Simulation summary

Q: What does PBE+D4 give for a sheet of Bi2Te2S (+4% biaxial strain in its plane)?
A: The strain-induced change in total energy is 23.32 meV atom⁻¹ and the average in-plane stress (tensile positive) is 2.825 N/m.

Task: estimate the r2SCAN result for a 2D sheet of MoO2 (strained +4% along both in-plane axes).
Answer: strain-induced change in total energy 69.79 meV atom⁻¹ and average in-plane stress (tensile positive) 11.45 N/m

Task: estimate the SevenNet-l3i5+D3(BJ) (machine-learned potential) result for ordered MoS0.25Se1.75 [P3m1] (+1.6% equibiaxial strain in (0001), other strain components zero).
Answer: strain-induced change in total energy 6.429 meV atom⁻¹ and avg. in-plane stress (+ = tension) 3.182 GPa

Task: estimate the PET-MAD-S 1.6 (machine-learned potential) result for WMo2Si6 [C222] (+2% uniaxial strain along [100], other dimensions held).
Answer: strain-induced change in total energy 6.098 meV atom⁻¹ and stress along the uniaxial loading direction (positive for tension) 7.147 GPa

Task: estimate the PBE result for kesterite Cu2ZnSnSe4 (uniaxially strained by -2.25% along [001], zero transverse strain).
Answer: strain-induced change in total energy 3.162 meV atom⁻¹ and stress along the uniaxial loading direction (positive for tension) -1.771 GPa

Task: estimate the EAM (force field) result for TaWCo6 [P4/mmm] ((001) in-plane biaxial strain of -3.6%).
Answer: strain-induced change in total energy 11.14 meV atom⁻¹ and avg. in-plane stress (+ = tension) -4.953 GPa

Task: estimate the PET-OMat-S (machine-learned potential) result for Cu5NiSn2 [Pm] (+0.8% uniaxial strain along [001]).
Answer: strain-induced change in total energy 0.297 meV atom⁻¹ and stress along the uniaxial loading direction (positive for tension) 0.798 GPa

Task: estimate the MACE-MPA-0+D3(BJ) (machine-learned potential) result for Hf2TiSnS8 [Cm] (+3% biaxial strain in the (100) plane, other dimensions held).
Answer: strain-induced change in total energy 20.24 meV atom⁻¹ and avg. in-plane stress (+ = tension) 4.774 GPa

Q: What does PET-OMat-S+D3(BJ) (machine-learned potential) give for GaIn2BP4 [Pm] (applied [010]–[001] shear of +1.5%)?
A: The strain-induced change in total energy is 0.429 meV atom⁻¹ and the shear stress is 0.463 GPa.

Task: estimate the LDA result for ordered Mg0.25Cd0.75Te [Cm] ((010) in-plane biaxial strain of -1.2%).
Answer: strain-induced change in total energy 1.868 meV atom⁻¹ and avg. in-plane stress (+ = tension) -0.740 GPa

Q: What does PET-MAD-S 1.6+D3(BJ) (machine-learned potential) give for low cristobalite (SiO2) (+1.2% [100] uniaxial strain)?
A: The strain-induced change in total energy is 0.403 meV atom⁻¹ and the stress along the uniaxial loading direction (positive for tension) is 0.795 GPa.

Task: estimate the PBEsol result for ordered PbZr0.5Ti0.5O3 [P4mm] (+0.8% [100] uniaxial strain).
Answer: strain-induced change in total energy 0.455 meV atom⁻¹ and stress along the uniaxial loading direction (positive for tension) 1.472 GPa

Task: estimate the r2SCAN result for ordered Cd0.5Hg0.5Se0.5Te0.5 [P3m1] (-1% [0001] uniaxial strain).
Answer: strain-induced change in total energy 0.602 meV atom⁻¹ and stress along the uniaxial loading direction (positive for tension) -0.549 GPa

Task: estimate the PET-OMAD-S (machine-learned potential) result for ordered WGe0.5Si1.5 [Amm2] ((100) in-plane biaxial strain of +3%).
Answer: strain-induced change in total energy 36.47 meV atom⁻¹ and avg. in-plane stress (+ = tension) 13.20 GPa

Task: estimate the PBE+D3(BJ) result for chalcopyrite ZnGeAs2 [I-42d] ((110) in-plane biaxial strain of -1%).
Answer: strain-induced change in total energy 1.890 meV atom⁻¹ and avg. in-plane stress (+ = tension) -1.349 GPa

Q: What does PBEsol give for Li2AlGa2As [P3m1] ((10-10) in-plane biaxial strain of +3%) (remark: doubtful)?
A: The strain-induced change in total energy is 8.771 meV atom⁻¹.

Q: What does PBEsol give for SrZrCo4Ge4 [C2/m] (+2.25% biaxial strain in the (010) plane, other dimensions held) (remark: doubtful)?
A: The strain-induced change in total energy is 13.73 meV atom⁻¹.

Task: estimate the MACE-MPA-0 (machine-learned potential) result for Fe [Im-3m] (+1.6% biaxial strain in the (001) plane, other dimensions held).
Answer: strain-induced change in total energy 8.493 meV atom⁻¹ and avg. in-plane stress (+ = tension) 6.919 GPa

Q: What does PET-OMAD-S (machine-learned potential) give for rock-salt LaP [Fm-3m] (applied [110]–[001] shear of +3.6%)?
A: The strain-induced change in total energy is 0.898 meV atom⁻¹ and the shear stress is 0.299 GPa.

Q: What does PBEsol give for ordered Ga0.6Al0.4Sb [R3m] (+3% [1-100] uniaxial strain)?
A: The strain-induced change in total energy is 6.135 meV atom⁻¹ and the stress along the uniaxial loading direction (positive for tension) is 2.306 GPa.

Q: What does r²SCAN+D3(BJ)-ATM give for BaCaTi2O6 [P4/mmm] (+5.4% shear strain between [110] and [001])?
A: The strain-induced change in total energy is 11.10 meV atom⁻¹ and the shear stress is 5.629 GPa.

Task: estimate the GFN1-xTB (tight binding) result for InGaPAs [P3m1] (-1.6% biaxial strain in the (0001) plane).
Answer: strain-induced change in total energy 4.943 meV atom⁻¹ and avg. in-plane stress (+ = tension) -2.072 GPa

Task: estimate the MACE-MPA-0 (machine-learned potential) result for BiSbO4 [Cmmm] (+1.6% equibiaxial strain in (001), other strain components zero).
Answer: strain-induced change in total energy 7.120 meV atom⁻¹ and avg. in-plane stress (+ = tension) 4.641 GPa

Task: estimate the PBE result for TiWO5 [Pmm2] (+0.8% [010] uniaxial strain).
Answer: strain-induced change in total energy 0.470 meV atom⁻¹ and stress along the uniaxial loading direction (positive for tension) 1.620 GPa

Task: estimate the SCAN result for MgSiN2 [R3m] (+3% equibiaxial strain in (0001), other strain components zero).
Answer: strain-induced change in total energy 25.52 meV atom⁻¹ and avg. in-plane stress (+ = tension) 11.49 GPa

Task: estimate the PET-OMAD-S (machine-learned potential) result for TiN ((001) in-plane biaxial strain of -1.5%).
Answer: strain-induced change in total energy 9.076 meV atom⁻¹ and avg. in-plane stress (+ = tension) -10.75 GPa

Task: estimate the PET-OMAD-S (machine-learned potential) result for Co2ZrSi6 [P-3m1] (+2% biaxial strain in the (11-20) plane, other dimensions held).
Answer: strain-induced change in total energy 12.07 meV atom⁻¹ and avg. in-plane stress (+ = tension) 6.441 GPa

Q: What does GFN1-xTB (tight binding) give for 2H-WSe2 (+4.5% equibiaxial strain in (0001), other strain components zero)?
A: The strain-induced change in total energy is 45.09 meV atom⁻¹ and the avg. in-plane stress (+ = tension) is 7.836 GPa.

Task: estimate the PBE+D3(BJ) result for ordered Zn0.5Hg0.5I2 [P-4m2] ((001) in-plane biaxial strain of -2.4%).
Answer: strain-induced change in total energy 3.998 meV atom⁻¹ and avg. in-plane stress (+ = tension) -0.735 GPa

Q: What does r2SCAN give for YSc4InN6 [Amm2] ((001) in-plane biaxial strain of +1.2%)?
A: The strain-induced change in total energy is 2.416 meV atom⁻¹ and the avg. in-plane stress (+ = tension) is 2.354 GPa.

Task: estimate the CHGNet 0.3.0 (machine-learned potential) result for cubic pyrochlore Ca2Ta2O7 ((111) in-plane biaxial strain of +0.75%).
Answer: strain-induced change in total energy 1.366 meV atom⁻¹ and avg. in-plane stress (+ = tension) 2.136 GPa

Q: What does PBEsol give for AgBiO2 [C2/m] (-1.2% [001] uniaxial strain)?
A: The strain-induced change in total energy is 0.586 meV atom⁻¹ and the stress along the uniaxial loading direction (positive for tension) is -0.755 GPa.